With PBEsol, we obtain for polar orthorhombic Hf$_{0.5}$Zr$_{0.5}$O$_{2}$ (space group Pca2_1) with 6.25% of the cations replaced by Y and 3.12% of the anions replaced by H (0 GPa, one Hf$_{15}$Zr$_{15}$Y$_{2}$O$_{62}$H$_{2}$ quasirandom supercell, spatially uniform +P to −P switching, cross-plane oxygen motion through Pbcm) (remark: the same calculation in r2SCAN+rVV10 missed its lab check; real films switch at far lower fields) an intrinsic E$_{c}$ from the steepest slope of the path (forward) of 15.5 MV/cm and an E$_{c}$,int from the path's maximum slope, backward direction of 15.3 MV/cm.